Computed values

NbBr2F2 in Immm | r²SCAN+rVV10 | electron density of states mass: 6.0 m_e | effective density of conduction states at 300 K: 3.7e+20 per cm³ | distance to the next conduction band: 0.21 eV | hole mass: 4.9 m_e | hole density of states mass: 10 m_e | effective density of valence states at 300 K: 8.4e+20 per cm³